When HgO [R-3c, #167] is calculated with r2SCAN+rVV10, the net spin moment is 0.00 Bohr magnetons per atom. We ran GGA-PBE on Sn3Se4 [Pbam] and found that its net spin moment is 0.00 Bohr magnetons per atom. When CuSc2 [I4/mmm, #139] is calculated with GGA-PBE, the net spin moment is 0.13 Bohr magnetons per atom. When MnW4I14 [Cm] is calculated with r2SCAN+U+rVV10, the net spin moment is 0.00 Bohr magnetons per atom. We ran r²SCAN on LuSeF [Pnma, #62] and found that its net spin moment is 0.00 Bohr magnetons per atom. When PaNaF6 [Fm-3m, #225] is calculated with r²SCAN, the net spin moment is 0.00 Bohr magnetons per atom. We ran r²SCAN on Al2InNaSe4 [I422, #97] and found that its net spin moment is 0.00 Bohr magnetons per atom. We ran r²SCAN on Sb2O3 [P41212, #92] and found that its net spin moment is 0.00 Bohr magnetons per atom. When InScLi2Br6 [C2/m, #12] is calculated with r2SCAN+rVV10, the net spin moment is 0.00 Bohr magnetons per atom. We ran r²SCAN on ZnIr [R-3m, #166] and found that its net spin moment is 0.00 Bohr magnetons per atom. We ran r2SCAN+U on CrGe2O6 [P42/mnm, #136] (remark: the magnetic order is undecided) and found that its net spin moment is 0.00 Bohr magnetons per atom. We ran GGA-PBE on Rb3GdI6 [P21/c] and found that its net spin moment is 0.70 Bohr magnetons per atom.